[GGA-PBEsol] CaAg4P2 in Cmmm, Si substituting for P, 25% Si: near-Fermi-level density of states (DOS, window half-width ≈ 0.4 eV) = 0.237 states/eV per atom
[HSE] KNaPdSe2 in Cmc21, Al substituting for Pd, 1 in 6: calculated maximum bandgap in the neighbourhood of the Fermi energy = 1.868 eV, calculated E_LUMO − E_HOMO = 0.000 eV
[DFT-LDA] LaZn5Ga7 in C2, neutral Zn vacancy (next to 6 Ga and 4 Zn), 26-atom cell: near-Fermi-level density of states (DOS, window half-width ≈ 0.4 eV) = 0.347 states/eV per atom
[MS-B86bl] hexagonal pentatitanium trisilicide, point defect In_Si, 1 of 12 replaced: near-Fermi-level density of states (DOS, window half-width ≈ 0.4 eV) = 0.665 states/eV per atom
[HSE] YNi3AuB in P-31m, #162: near-Fermi-level density of states (DOS, window half-width ≈ 0.4 eV) = 0.334 states/eV per atom
[GGA-PBEsol] monoclinic indium vanadate in C2/m, #12, point defect Cd_In (site 1 of 2), 1 of 4 replaced: M_tot per cell = 0.999 μB, maximum site-projected spin moment = 0.170 μB
[SOGGA] La2Ni3PtGe4 in C222, #21, point defect Al_Ge (site 1 of 3), 1 of 12 replaced: near-Fermi-level density of states (DOS, window half-width ≈ 0.4 eV) = 0.629 states/eV per atom
[r²SCAN+D3(BJ)] Nb3Se4 in P63/m, La substituting for Nb, 1 in 12: near-Fermi-level density of states (DOS, window half-width ≈ 0.4 eV) = 0.359 states/eV per atom
[PBEsol+DMFT] ZrFe4P2 in P42/mnm, #136, neutral point defect V_P, 28-atom simulation cell: largest paramagnetic-state d-shell local moment at long times = 1.559 μB, highest instantaneous on-site magnetic moment of the d electrons = 2.249 μB
[optB88-vdW] Sr2Au3Bi in Fmmm, #69: near-Fermi-level density of states (DOS, window half-width ≈ 0.4 eV) = 0.315 states/eV per atom
[GGA-PBEsol] Ta2Fe3Sn in P63/mmc, In substituting for Sn, 1 in 6: near-Fermi-level density of states (DOS, window half-width ≈ 0.4 eV) = 0.983 states/eV per atom, spin polarization ratio near the Fermi energy = 5.57 %, M_tot per cell = 27.53 μB, maximum site-projected spin moment = 1.591 μB
[r²SCAN] CsCl-type LiPb: near-Fermi-level density of states (DOS, window half-width ≈ 0.4 eV) = 0.329 states/eV per atom
[r²SCAN+D3(BJ)] ZrSn2SSe5 in Cm, #8, point defect N_S, 25% N-doped: lattice parameter a = 13.80 Å, unit-cell edge length b = 3.769 Å, c lattice constant = 9.087 Å, avg. dopant–NN distance (3 neighbors) = 2.098 Å, ΔV/V (per-atom volumes) = -2.071 %
[r²SCAN] Mg3Pt3Zn2 in P63/mcm, #193, point defect Hg_Zn, 1 of 8 replaced: lattice parameter a = 7.729 Å, c lattice constant = 5.158 Å, avg. dopant–NN distance (8 neighbors) = 2.776 Å, ΔV/V (per-atom volumes) = 1.821 %
[r²SCAN] ScNiCuSn in F-43m: near-Fermi-level density of states (DOS, window half-width ≈ 0.4 eV) = 0.385 states/eV per atom
[MVS] (101)-oriented TaRh surface in P4/mmm, #123, 13.7 Å slab: calculated bandgap energy = 0.00 eV; vs experimental value: bulk TaRh (phase not stated): band gap = 0 eV (a metal, no gap)
[GGA-PBEsol] Fe7Co5Pd2 in P4/mmm: formation energy from the elements = -0.01 eV atom⁻¹
[GGA-PBEsol] (10-10)-oriented MgSc2N surface in P63/mmc, #194, 5.5 Å slab: work function φ = 3.21 eV
[GGA-PBEsol] Ti5Hf2C2N5 in P-1, #2, point defect S_N (next to 6 Ti), 1 of 10 replaced: near-Fermi-level density of states (DOS, window half-width ≈ 0.4 eV) = 0.342 states/eV per atom
[r²SCAN+rVV10] MoVSe2Te2 in P3m1, #156, point defect Cr_V, 1 of 4 replaced: lattice parameter a = 3.461 Å, c lattice constant = 13.45 Å, avg. dopant–NN distance (6 neighbors) = 2.586 Å, ΔV/V (per-atom volumes) = 0.386 %
[r²SCAN] (010)-oriented SrAu2Sn2 surface in P21/m, #11, 9.2 Å slab: mean nearest-neighbor separation = 2.846 Å, slab thickness between the outermost nuclei = 7.893 Å, shortest interatomic distance = 2.709 Å
[HSE] Al4P3As in Pmm2, #25, neutral point defect V_As, 32-atom simulation cell: calculated maximum bandgap in the neighbourhood of the Fermi energy = 0.730 eV, calculated E_LUMO − E_HOMO = 0.362 eV, M_tot per cell = 1 μB, maximum site-projected spin moment = 0.073 μB
[HSE] NbO (niobium monoxide) in Pm-3m, #221, point defect Ag_Nb, 1 of 12 replaced: substitution energy E_sub = 3.76 eV
[HSE] K3NbSe2Te2 in Fmm2, As substituting for Te, 1 in 8: calculated maximum bandgap in the neighbourhood of the Fermi energy = 0.930 eV, calculated E_LUMO − E_HOMO = 0.810 eV, M_tot per cell = 1 μB, maximum site-projected spin moment = 0.392 μB